Computed values

crystal; case; method; remark; Hf-Si bond length of the newly formed bond in the product [Å]
Si(100)-(2×1):H, one H per surface dimer atom; reaction Si-H* + Hf(NEt2)4 → Si-Hf(NEt2)3* + HNEt2 (ligand exchange on a hydrogen-ended surface), A = 1.18 nm² per surface cell; r2SCAN+rVV10; -; 2.78
Si0.5Ge0.5(100)-(2×1), with one H on each dimer atom; reaction Si-H* + HfCl4 → Si-HfCl3* + HCl (ligand exchange on a hydrogen-ended surface), 1.22 nm² cell; r2SCAN+rVV10; one random arrangement of the alloy; 2.64